perovskite calcium ferrate(IV) (space group Pnma), (010) surface
functional: r²SCAN
valence band maximum below the vacuum level: 5.87 eV

BaGe2O5 (space group Cmce)
functional: r2SCAN+rVV10
cell volume per atom: 12.1 Å3/atom

orthorhombic ZrTiC (space group Imma), double counting: fixed, bands: r2scan, kelvin: 600
functional: r2SCAN+DMFT at 600 K with a fixed double counting, paramagnetic
paramagnetic DMFT band gap: 0.0 eV
DMFT mass enhancement: 1.08
maximum persistent local magnetic moment along one axis in the paramagnetic state (DMFT): 0.06 Bohr magnetons
maximum DMFT instantaneous local moment √⟨m_z²⟩: 1.54 Bohr magnetons

cubic ordered Mg0.75Zn0.25Te (space group P-43m)
functional: r2SCAN+rVV10
ΔH_f: -0.89 eV atom⁻¹

cubic BiCu6O8Br (space group Fm-3m)
functional: r2SCAN+U
theoretical density: 6.69 g/cm3
energy relative to competing phases: -47 meV atom⁻¹

rhombohedral CdMnTe2 (space group R3m)
functional: r2SCANh
ΔH_f: -0.67 eV atom⁻¹

monoclinic Pd3PtCu6 (space group P21/m)
functional: r²SCAN
theoretical density: 11.49 g/cm3
energy relative to competing phases: 15 meV atom⁻¹
cohesive energy: 4.26 eV atom⁻¹
electronic DOS g(E_F): 0.24 per eV per atom

trigonal Ba3P6O6N8(11-21) surface (space group P-3)
functional: r²SCAN
surface energy: 0.92 J m⁻²

Sr2CuTeO6 (space group I4/m)
functional: r2SCAN+U+rVV10
ΔH_f: -2.14 eV atom⁻¹

LiSCN (space group Pnma), (011) surface
functional: r2SCAN+rVV10
valence band maximum below the vacuum level: 6.27 eV

orthorhombic TaFeGe (space group Pnma), treated as non-magnetic
functional: r²SCAN
theoretical density: 12.30 g/cm3
cohesive energy: 5.67 eV atom⁻¹
electronic DOS g(E_F): 0.726 per eV per atom

rhombohedral tribarium diarsenate (Ba3(AsO4)2) (space group R-3m)
functional: the RPA on the bulk modulus (on r2SCAN's orbitals)
RPA bulk modulus: 81 GPa